Calculated properties

| formula | case | method | remark | decrease in the lattice contribution to the thermal conductivity at room temperature [%] | defect-induced thermal resistivity at room temperature [m K/kW] |
|---|---|---|---|---|---|
| zinc-blende AlP | P vacancy, 1×10²⁰ cm⁻³ of defects in the +1 charge state, neglecting phonon-carrier scattering | HSE06 (partly with r2SCAN force constants) + T-matrix and Boltzmann transport | the same calculation in r2SCAN missed its lab check on dopants that give free carriers; the defect's scattering is probably a little low; a lower structure may have been missed; this charge state may not be the stable one; rough, as an atom is too loosely held to be harmonic | 68 | 20 |
| indium nitride (InN) | Al replacing In, charge state 0, defect concentration 1×10²⁰ cm⁻³, orientational average | r2SCAN + T-matrix and Boltzmann transport | this method missed its lab check | 45 | 6.9 |